{"formula": "Au2O5Pt", "sg": "Pbam, #55", "case": "spin-unpolarized", "xc": "DFT (r2SCAN)", "cell volume per atom [Å^3/atom]": 14}
{"formula": "IrRuSe6Ta", "sg": "Cm, #8", "xc": "r²SCAN+rVV10", "mass density [g/cm3]": 8.84, "E_compound − E_competing phases [meV atom⁻¹]": 204, "cohesion energy [eV/atom]": 4.79, "DOS at the Fermi level [per eV per atom]": 0.46}
{"formula": "F3Ni", "sg": "C2/c, #15", "xc": "a test of r²SCAN+U's magnetic order (no splitting calculated)", "remark": "not an altermagnet", "HSE06-calculated average altermagnetic (AM) splitting of opposite-spin bands [eV]": 0.000}
{"formula": "MnS2", "sg": "I-42d, #122", "xc": "r²SCAN+rVV10", "site magnetic moment (max.) [μB]": 3.02, "μ0M [T]": 0.55, "absolute DOS spin polarization at EF [%]": 100, "energy of the lowest non-ferromagnetic order relative to the ferromagnetic state [meV per magnetic atom]": 56, "expt.": "MnS2 (pyrite, Pa-3): ordered moment 5 μB (for Mn)"}
{"formula": "FePtInO5", "sg": "Cc", "xc": "r²SCAN+U", "cell volume per atom [Å^3/atom]": 11}
{"formula": "BCr3Zn", "sg": "Cmcm, #63", "xc": "DFT (r2SCAN)", "mass density [g/cm3]": 6.83, "E_compound − E_competing phases [meV atom⁻¹]": 75, "cohesion energy [eV/atom]": 3.75, "DOS at the Fermi level [per eV per atom]": 0.41}
{"formula": "LiN2O6Rb", "sg": "P212121, #19", "xc": "hybrid DFT (HSE06)", "calculated direct band gap [eV]": 5.53}
{"formula": "CN2Y6", "sg": "C2/m, #12", "xc": "r²SCAN+rVV10", "mass density [g/cm3]": 4.89, "E_compound − E_competing phases [meV atom⁻¹]": 40, "cohesion energy [eV/atom]": 5.83, "DOS at the Fermi level [per eV per atom]": 0.47}
{"formula": "MgSnTe4Tl2", "sg": "C2/c, #15", "xc": "r²SCAN+rVV10", "net magnetic moment μ [μ_B/atom]": 0.0}
{"formula": "LiN2OYZr", "sg": "R3m, #160", "xc": "r²SCAN+rVV10", "calculated VBM–CBM gap [eV]": 2.4}
{"formula": "ZnSeF6", "sg": "P-1", "xc": "r²SCAN+rVV10", "mass density [g/cm3]": 3.85, "E_compound − E_competing phases [meV atom⁻¹]": 88, "cohesion energy [eV/atom]": 3.25}
{"formula": "C2F5N2Sb(021) slab", "sg": "Cmcm, #63", "xc": "r²SCAN+rVV10", "surface energy σ [J/m^2]": 0.2}
{"formula": "Fe4NaSi4Th", "sg": "P4/mmm, #123", "xc": "DFT (r2SCAN)", "E_f [eV/atom]": -0.3}
{"formula": "AlB24Mn2Si3", "sg": "Pmn21, #31", "xc": "DFT (r2SCAN)", "calculated direct band gap [eV]": 0.19}
{"formula": "Ag3NbNiO5", "sg": "P-1, #2", "xc": "r²SCAN+U", "cell volume per atom [Å^3/atom]": 14}
{"formula": "Cu3FeRh4O9", "sg": "P-6m2", "xc": "r²SCAN+U+rVV10", "calculated VBM–CBM gap [eV]": 0.5}
{"formula": "Ag2CoS3Zn", "sg": "P63/mmc, #194", "xc": "r²SCAN+rVV10", "E_f [eV/atom]": -0.2}
{"formula": "Fe3NbO6", "sg": "Cc, #9", "xc": "DFT (r2SCAN)", "modulus of elasticity in shear [GPa]": 60, "elastic modulus (E) [GPa]": 158}
{"formula": "BiInO2", "sg": "P63/mmc, #194", "xc": "r²SCAN+rVV10", "cell volume per atom [Å^3/atom]": 17}
{"formula": "ArSe2", "sg": "P2, #3", "xc": "r²SCAN+rVV10", "calculated VBM–CBM gap [eV]": 1.1}
{"formula": "Co3Fe2Ge", "sg": "P-3m1, #164", "xc": "DFT (r2SCAN)", "bulk elastic modulus [GPa]": 206}
{"formula": "BeC2MgSi", "sg": "P3m1, #156", "xc": "hybrid DFT (HSE06)", "calculated VBM–CBM gap [eV]": 2.2}
{"formula": "K2SiC23N(PF6)F6", "sg": "P1", "xc": "r²SCAN+rVV10", "cell volume per atom [Å^3/atom]": 12}
{"formula": "Mg5Ni2O8", "sg": "P-3m1, #164", "xc": "hybrid DFT (HSE06)", "calculated VBM–CBM gap [eV]": 2.1}
{"formula": "YFe2SiC", "sg": "Cmcm", "case": "double counting: fixed, bands: r2scan, kelvin: 600", "xc": "r²SCAN+DMFT at 600 K with a fixed double counting, paramagnetic", "DMFT gap in the paramagnetic phase [eV]": 0.0, "expt.": "YFe2SiC (Cmcm): band gap 0 eV (a metal, no gap)"}
{"formula": "MgW2CoP4", "sg": "P-3m1", "xc": "r²SCAN+rVV10", "E_f [eV/atom]": -0.5}
{"formula": "O20Tc3Ti7", "sg": "I41md, #109", "xc": "r²SCAN+U", "net magnetic moment μ [μ_B/atom]": 0.1}
{"formula": "MnN2Nd", "sg": "Pmmn, #59", "xc": "DFT (r2SCAN)", "cell volume per atom [Å^3/atom]": 13}
{"formula": "CuNbSbSi", "sg": "Cmcm, #63", "xc": "DFT (r2SCAN)", "E_f [eV/atom]": -0.3}
{"formula": "Cl6CoTh", "sg": "Pnna, #52", "xc": "r²SCAN+U+rVV10", "net magnetic moment μ [μ_B/atom]": 0.0}
{"formula": "Co3ZnC", "sg": "Pm-3m", "xc": "DFT (r2SCAN)", "site magnetic moment (max.) [μB]": 1.19, "μ0M [T]": 0.00, "energy of the lowest non-ferromagnetic order relative to the ferromagnetic state [meV per magnetic atom]": -32.3}
{"formula": "AsCrFe", "sg": "P-62m, #189", "xc": "DFT (r2SCAN)", "modulus of elasticity in shear [GPa]": 55, "elastic modulus (E) [GPa]": 134}